DFT results

According to rev-vdW-DF2, an ethylcyclopentadienyl (EtCp) adlayer on Rh(100) (surface cell area 1.16 nm²) has a work function at a coverage of 3.4 per nm² of 3.58 eV and a layer-averaged Bader charge of the adsorbates at a surface density of 3.4 nm⁻² of -0.33 e.